First-principles data

At the r2SCAN + transition-state theory level, O_i in low-density a-InGaZnO4 (ρ = 5.53 g/cm³) (averaged across sites) (remark: a learned potential made the glass; not checked against measurements; it may sooner change its charge at some sites; a lower hop is often missed) shows a log₁₀(k/s⁻¹) for the lowest-barrier hop of the excess oxide ion, q = -2, 100 °C of -0.2, a log₁₀(k/s⁻¹) for the lowest-barrier hop of the excess oxide ion, q = -2, 250 °C of 3.6 and a log₁₀(k/s⁻¹) for the lowest-barrier hop of the excess oxide ion, q = -2, 400 °C of 5.6.
At the rev-vdW-DF2 level, the band of the symmetric Si-C stretch of CH3 bonded to Si (one mode per cell) at the reacting site after the step SiMe2(NMe2)2 → SiMe2(NMe2)* + NMe2* on bare monoclinic HfO2 (-111) slab (cell area 1.3 nm²) (remark: such values missed their lab check in r2SCAN+rVV10; the product may have lower forms) shows a harmonic frequency of 675 cm-1.
At the rev-vdW-DF2 level, solid Lu(C13H28N3)(C5H5)2 (C13H28N3 has SMILES CC(C)N=C([N-]C(C)C)N(C(C)C)C(C)C) (molecular solid, space group: P21/c, formula units per primitive cell: 4, packing: hypothetical, from the Y analog) shows a mean r(Lu–N) of 2.263 Å, a mean r(Lu–C) of 2.602 Å, a closest intermolecular C···H contact of 2.65 Å, a shortest intermolecular hydrogen–hydrogen contact distance of 2.17 Å and a shortest intermolecular carbon–carbon contact distance of 3.56 Å.
At the rev-vdW-DF2 level, an ordered monolayer of C6H6O (R-OH → RO* + H*, R = phenyl, H* on a surface anion) on bare MgO(100) (4.55 molecules per nm², 2 per cell) (remark: this kind of calculation missed its lab check; such changes were mostly too negative; protons moved, so the layer isn't quite the equation's product) shows a work function change upon coating (vacuum level shift, no band bending) of 0.84 eV.
According to rev-vdW-DF2, the reaction C2H2* → 2 CH* on Sc/Si-terminated ScSi(010) (axes c < a < b) (remark: this method missed its lab check) has an Ea from the adsorbed reactant of 1.36 eV and an ETS relative to the gas-phase reactant of -0.73 eV.
At the r2SCAN with semicore states level, a Zn atom (bonded to 4 O at 1.93 to 2.09 Å) in Ga-Zn-O in the amorphous phase (Ga:Zn at. ratio 1:5) (defect-free, melt-quenched sample 7) (remark: such values missed their lab check; a learned potential made the glass) shows a C_Q(⁶⁷Zn) of -19.1 MHz.
According to PBEsol on HSE06 geometries, Ru at an interstitial site (Ru_i) in sapphire (alumina) (charge +1, spin 1/2, about Ci symmetry, nucleus: Ru with 6 O at 2.08 to 2.23 Å and 2 Al at 2.23 to 2.24 Å, part of the defect and with the most spin) has a spin density integrated over the atom's Voronoi cell of 0.716 electrons.
According to HSE06, Ag on Ta's site in ferroelectric LiTaO3 in R3c (remark: less sure for a partly filled d or f shell; the carriers may be the host's own; a charge may not be stable; the host's gap is unsure) has a transition level ε(3+/4+) measured from the VBM of 0.94 eV, a transition level ε(3+/4+) measured down from the CBM of 4.49 eV, a transition level ε(0/3+) measured from the VBM of 1.24 eV and a transition level ε(0/3+) measured down from the CBM of 4.19 eV.
According to TASK, the Ge dangling bond backed by Si_2Ge, with added F, in the interface region of SiO2 on a strain-relaxed Si0.5Ge0.5(001) substrate (0.9 Å from interface 1 on the Si0.5Ge0.5 side) (remark: one site in one model; shallow levels aren't counted; a lower structure may be missing) has an equilibrium defect charge state across the full band gap of Si0.5Ge0.5 of 0.00 e.
According to TASK on r2SCAN geometries, Sn-doped GaSb (F-43m, 2.7×10²⁰ cm⁻³, 1.56% of Ga sites substituted) (periodic dopant array, charge state q = 0, cell fixed to the undoped r2SCAN+rVV10 lattice, no SOC) (remark: not checked against measurements) has a ratio of free-electron concentration to dopant concentration of 1.
According to r2SCAN ΔSCF, interstitial Ir in zinc-blende GaAs in F-43m (charge -1, atom: As with 3 Ga at 2.43 Å, 2.2 Å from the defect) (remark: such values missed their lab check; one k-point can split like atoms by about 0.3 eV) has an As 3d core-level binding energy shift from the defect-free crystal of -0.77 eV, an initial-state contribution to the As 3d core-level shift relative to the perfect crystal of -0.76 eV and a final-state contribution to the As 3d core-level shift relative to the perfect crystal of -0.01 eV.
According to r2SCAN+rVV10, the 6-cation-layer brookite TiO2(010) slab in vacuum (hkl in the 9.2 × 5.4 × 5.1 Å cell setting, 2 HF/47 Å² adsorbed on each face) (remark: not checked against measurements; sensitive to the arrangement of H) has a mean nearest-neighbor cation–anion distance in cation layer 1 from the face with higher E_vac of 1.891 Å, a mean nearest-neighbor cation–anion distance in cation layer 2 from the face with higher E_vac of 1.937 Å, a mean nearest-neighbor cation–anion distance in cation layer 3 from the face with higher E_vac of 1.942 Å, a mean nearest-neighbor cation–anion distance in cation layer 4 from the face with higher E_vac of 1.942 Å, a mean nearest-neighbor cation–anion distance in cation layer 5 from the face with higher E_vac of 1.936 Å and a mean nearest-neighbor cation–anion distance in cation layer 6 from the face with higher E_vac of 1.888 Å.